Computed values

1. Sr3Zr2O7 (Fmm2): HSE06 theoretical Eg (direct) 5.13 eV, theoretical band gap with SOC 4.83 eV, ρ 5.19 g/cm3, decomposition energy (negative if stable) 33 meV per atom
2. bismuth scandium sulfide BiScS3 (P21/m): HSE06 theoretical Eg (direct) 2.18 eV, theoretical band gap with SOC 1.32 eV
3. zirconium tantalum nitride ZrTaN3 (Pnma): HSE06 theoretical Eg (direct) 0.47 eV
4. silver mercury indium telluride AgHg2InTe4 (I-42m): HSE06 theoretical Eg (direct) 0.47 eV